- Ti2Ir2SiGe [P-6m2]: vdW-DF-cx (remark: doubtful: the cell and its end members may not have kept one structure) energy of mixing ΔE_mix (reference states: TiIrGe and TiIrSi, both in space group P-6m2) 7.245 meV per atom